First-principles data

| Compound | Symmetry | Case | Theory | Remark | Result |
|---|---|---|---|---|---|
| cubic NiSb | No. 216 | - | RPBE | - | average DOS within approximately ±0.2 eV of the Fermi level 0.856 states/eV per atom; Fermi-surface average of vF 6.624 10⁵ m/s |
| trigonal PbSnZnTe3 | No. 156 | - | GGA-PBEsol | doubtful | average DOS within approximately ±0.2 eV of the Fermi level 0.131 states/eV per atom |
| fcc Ca | Fm-3m | at 1 GPa | DFT-LDA | - | average DOS within approximately ±0.2 eV of the Fermi level 1.146 states/eV per atom; Fermi-surface average of vF 3.118 10⁵ m/s; ħω_p (directional average) 2.979 eV; orientationally averaged ρλ figure of merit 15.81 10⁻¹⁶ Ω m² |
| CuSn2ZnO4 | P4mm | - | PBE+D3 | - | average DOS within approximately ±0.2 eV of the Fermi level 0.218 states/eV per atom |